Simulation summary

When Cs3Ag2I (P4/mmm) is calculated with LDA (remark: doubtful: it relaxed to a cell whose proportions differ from the given one's by over 8%), the ΔHf is -0.48 eV per atom.

We ran PET-OMat-S (machine-learned potential) on Cs2IrClBr5 (I4mm) and found that its ΔHf is -1.19 eV per atom.

We ran rev-vdW-DF2 on GaAl₄P₂As₃ (I4̄m2, No. 119) and found that its ΔHf is -0.51 eV per atom.

When HRhO₂ (Pmn2₁, No. 31) is calculated with RPA@r2SCAN, the ΔHf is -0.86 eV per atom.

When Pt₉Al₂Ga (P3̄m1, No. 164) is calculated with PET-OMat-S (machine-learned potential), the ΔHf is -0.61 eV per atom.

When Ba₃GeS₂O₃ (R3m, No. 160) is calculated with mBEEF, the ΔHf is -2.35 eV per atom.

We ran AM05 on SrIr2As2 (I4/mmm) and found that its ΔHf is -0.59 eV per atom.

When Sc₂ZnO₄ (R3m, No. 160) is calculated with SOGGA11, the ΔHf is -2.40 eV per atom.

We ran rVV10 on CsTcF₆ (Fm3̄m, No. 225) and found that its ΔHf is -2.39 eV per atom.

When CaAgIn₂ (Cmcm, No. 63) is calculated with r2SCAN, the ΔHf is -0.44 eV per atom.

When Mg₂YSbO₆ (R3̄, No. 148) is calculated with LDA (remark: doubtful: it includes the strain energy of another functional's geometry), the ΔHf is -2.90 eV per atom.

When ZnMoPt₆ (P4/mmm, No. 123) is calculated with PET-OMAD-S (machine-learned potential), the ΔHf is -0.34 eV per atom.

When RuCu2Al2 (Cm) is calculated with HSE06, the ΔHf is -0.36 eV per atom.

When Ti₂GeSi₃ (P4/nmm, No. 129) is calculated with r2SCAN+D3(BJ)-ATM+SOC, the ΔHf is -0.31 eV per atom.

When Be2ZnCdSe4 (Pc) is calculated with SevenNet-0 (machine-learned potential), the ΔHf is -0.71 eV per atom.

When Rb₃TaTeSePo₂ (Cm, No. 8) is calculated with WC, the ΔHf is -0.77 eV per atom.

We ran r2SCAN+rVV10 on H₄SnNI₃ (R3, No. 146) and found that its ΔHf is -0.60 eV per atom.

When CaAuZn₂Sn (I4mm, No. 107) is calculated with rMS-RPBEl, the ΔHf is -0.44 eV per atom.

When In2Al2PAs3 (Cm) is calculated with r2SCAN, the ΔHf is -0.48 eV per atom.

We ran PET-OMAD-S (machine-learned potential) on Ca2Hg2SiGe (P-6m2) and found that its ΔHf is -0.48 eV per atom.

We ran PBEsol on SrTiN₂ (R3̄m, No. 166) and found that its ΔHf is -1.25 eV per atom.

We ran HSE06 on MgCd2SSe2 (Immm) and found that its ΔHf is -0.88 eV per atom.

When NaCdP (P4/nmm, No. 129) is calculated with PBEsol, the ΔHf is -0.29 eV per atom.

When SnGe₃Si₆ (R3m, No. 160) is calculated with r2SCAN+SOC, the ΔHf is 0.07 eV per atom.